Simulation summary

G0W0 from HSE06 gives Th2Se5 (Pbcn) (r2SCAN-optimized structure) a calculated smallest direct gap of 1.61 eV.
r2SCAN+rVV10 gives CeAgI4 (P2/m) a calculated smallest direct gap of 1.07 eV and a calculated band gap including spin-orbit coupling of 1.01 eV.
GW (G0W0 from r2SCAN) predicts that La2Cu2O2SeS (P4mm) has a calculated smallest direct gap of 2.92 eV, a calculated band gap including spin-orbit coupling of 2.89 eV and a calculated direct band gap with SOC of 2.89 eV.
GW (G0W0 from r2SCAN) gives FeOCl-type titanium nitride bromide a calculated smallest direct gap of 1.37 eV, a calculated band gap including spin-orbit coupling of 1.38 eV and a calculated direct band gap with SOC of 1.38 eV.
GW (G0W0 from r2SCAN) predicts that Cu2CdGeSe2S2 (C2) has a calculated smallest direct gap of 1.12 eV, a calculated band gap including spin-orbit coupling of 1.11 eV and a calculated direct band gap with SOC of 1.11 eV.
r2SCAN predicts that Li2LaNpO2Se2 (P4mm) has a calculated smallest direct gap of 1.45 eV.
GW (G0W0 from r2SCAN) predicts that AgCu2NbSe4 (P-42m) has a calculated smallest direct gap of 2.75 eV, a calculated band gap including spin-orbit coupling of 2.21 eV and a calculated direct band gap with SOC of 2.73 eV.
GW (G0W0 from r2SCAN) predicts that lanthanum disilicate (P2_1/c) has a calculated smallest direct gap of 7.30 eV, a calculated band gap including spin-orbit coupling of 7.18 eV and a calculated direct band gap with SOC of 7.30 eV.
HSE06 predicts that Ba5P3 (C2/m) has a calculated smallest direct gap of 0.31 eV.
GW (G0W0 from HSE06) predicts that PbSnTe2 (P4/mmm) has a calculated smallest direct gap of 0.38 eV.
HSE06 gives Na3MnH6 (Fm-3m) a calculated smallest direct gap of 2.76 eV.
GW (G0W0 from r2SCAN) predicts that Cu2HgSiSe2S2 (C2) has a calculated smallest direct gap of 1.13 eV, a calculated band gap including spin-orbit coupling of 1.13 eV and a calculated direct band gap with SOC of 1.13 eV.